Calculated properties

1. LaScMgIn [F-43m]: DFT-r2SCAN mean Bader charge (La) 0.91 e, mean Bader charge (Sc) 1.20 e, mean Bader charge (Mg) 0.00 e, mean Bader charge (In) -2.11 e
2. TaZn2Ga [P4/mmm]: DFT-r2SCAN mean Bader charge (Ta) 0.80 e, mean Bader charge (Zn) -0.21 e, mean Bader charge (Ga) -0.37 e
3. Sc4C7 [P21/c, #14]: DFT-r2SCAN mean Bader charge (Sc) 1.82 e, mean Bader charge (C) -1.04 e
4. WAlO4 [P21/c, #14]: r2SCAN+U mean Bader charge (Al) 2.59 e, mean Bader charge (W) 2.93 e, mean Bader charge (O) -1.38 e
5. PtCo2S4 [Fd-3m, #227]: DFT-r2SCAN mean Bader charge (Co) 0.74 e, mean Bader charge (Pt) 0.21 e, mean Bader charge (S) -0.43 e
6. BiCuS2 [Pm]: DFT-r2SCAN mean Bader charge (Bi) 1.23 e, mean Bader charge (Cu) 0.54 e, mean Bader charge (S) -0.88 e
7. V2InK3O8 [P-3m1, #164]: DFT-r2SCAN mean Bader charge (K) 0.87 e, mean Bader charge (In) 2.07 e, mean Bader charge (V) 2.24 e, mean Bader charge (O) -1.14 e
8. Ti4Cu3SrO12 [Im-3, #204]: r2SCAN+U mean Bader charge (Sr) 1.58 e, mean Bader charge (Cu) 1.23 e, mean Bader charge (Ti) 2.40 e, mean Bader charge (O) -1.24 e